Computed values

With r2SCAN+rVV10, we obtain for AmAgKTe₃ (space group Cmcm, #63) an atomic volume of 32.6 A^3/atom. Calculations on RhPCl₂ (space group P3m1, #156) with r2SCAN+rVV10 shifted to the HSE06 gap yield a no(589 nm) of 2.87 and a refractive index along the c axis at 589 nm of 2.59.